Calculated properties

N4Si3, migration of the boron interstitial, β-phase, q = +1 by CCSD(T) embedded in RPA+ (remark: this method missed its lab check) → migration barrier (along [0 0 1]) 1.01 eV
ZnO (P63mc), Mo migration by the interstitial mechanism, wurtzite, charge +4, unpaired electrons: 2 by DFT-HSE06 (remark: In r2SCAN a form with the displaced host atom further from the guest, or the host further rearranged, lies up to 0.8 eV below the lowest compact form) → migration barrier (within the (0 0 1) plane) 1.13 eV
AsGa (F-43m, no. 216), migration of the magnesium interstitial, zinc-blende, q = +2 by DFT-r2SCAN → migration barrier (in all three dimensions) 0.85 eV
GaN (P63mc), Ru migration by the interstitial mechanism, wurtzite, charge +2 by DFT-r2SCAN (remark: At the highest saddle the closed shell isn't the lowest electronic state; If the spin changes on the way, to 2 unpaired electrons, the barrier in r2SCAN could be as low as 2.25 eV; If the spin changes on the way, to 2 unpaired electrons, the barrier in HSE06 could be as low as 2.46 eV) → migration barrier (within the (0 0 1) plane) 2.56 eV, upper bound on the migration barrier (in all three dimensions) 3.00 eV
CSi, migration of the manganese interstitial, 4H, q = +2, unpaired electrons: 5 by RPA+ on HSE06's orbitals (remark: this method missed its lab check) → migration barrier (within the (0 0 1) plane) 2.39 eV
AlAs (F-43m), Be migration by the interstitial mechanism, zinc-blende, charge +2 by DFT-HSE06 → migration barrier (in all three dimensions) 0.95 eV
HfO2, sulfur–vacancy pair moving on the oxygen sublattice, polar orthorhombic, q = 0 by DFT-HSE06 (remark: At the highest saddle the closed shell isn't the lowest electronic state; In earlier runs, with structures that HSE06 relaxed itself, its barrier was 2.83 eV, so r2SCAN's may not suit this or the later methods; this method missed its lab check) → migration barrier (along [1 0 0]) 2.94 eV
C, migration of the ruthenium interstitial, diamond-cubic, q = 0, unpaired electrons: 2 by RPA+ on HSE06's orbitals (remark: If the spin changes on the way, to 0 unpaired electrons, the barrier in r2SCAN could be as low as 4.01 eV; If the spin changes on the way, to 0 unpaired electrons, the barrier in HSE06 could be as low as 3.85 eV; r2SCAN's value in the smaller cell, where this and the later corrections are taken, differs from the larger cell's by 0.27 eV; The program warned of lost_moment) → migration barrier (in all three dimensions) 4.34 eV
Y2O3, N migration by the vacancy mechanism, bixbyite, on O's site, paired with a vacancy of O, charge -1 by RPA+ on r²SCAN's orbitals (remark: At the highest saddle the closed shell isn't the lowest electronic state; r2SCAN's gap at that k-point is only 0.29 eV in one structure, and the RPA is unsure at small gaps; this method missed its lab check) → migration barrier (in all three dimensions) 2.47 eV
O8Ta2Zn3 (C2/c, no. 15), migration of the zinc interstitial, ion charge: 2, path: the easiest by HSE06 on a learned potential's paths → migration barrier 0.54 eV
MgPPd5 (P4/mmm, no. 123), magnesium vacancy hopping, path: the easiest by r²SCAN on a learned potential's paths → migration barrier 2.73 eV
Al2O3, oxygen vacancy hopping, θ-phase, q = +2 by DFT-r2SCAN (remark: not checked against measurements) → migration barrier (one hop, over the second shortest distance, 2.57 Å) 1.92 eV
BN, carbon–vacancy pair moving on the nitrogen sublattice, zinc-blende, q = 0 by RPA+ on HSE06's orbitals (remark: this method missed its lab check) → migration barrier (in all three dimensions) 7.37 eV
SZn, migration of the cobalt interstitial, zinc-blende, q = +2, unpaired electrons: 3 by RPA+ on HSE06's orbitals (remark: this method missed its lab check) → migration barrier (in all three dimensions) 0.73 eV
CaF2 (Fm-3m, no. 225), migration of the tin interstitial, fluorite-type, q = +2 by DFT-HSE06 (remark: r2SCAN's barrier changed by -0.37 eV from the smaller supercell to the larger, so it may not be converged in the cell's size) → migration barrier (in all three dimensions) 2.68 eV
MgO (Fm-3m, no. 225), migration of the sulfur interstitial, rock-salt, q = 0 by DFT-r2SCAN → migration barrier (in all three dimensions) 1.05 eV